With rev-vdW-DF2, we obtain for the band of the rock of CH3 bonded to Si (the highest in wavenumber of 3 such; one mode per cell) at the reacting site after the step O-H* + HfCl4 → O-HfCl3* + HCl on α-cristobalite SiO2(101) with 2.4 OSiMe3 and 2.4 OH per nm² (1.6 nm² cell) (remark: not checked against measurements; one of several forms of this termination; the product may have lower forms) an IR intensity per cell with the field normal to the surface of 11 km/mol.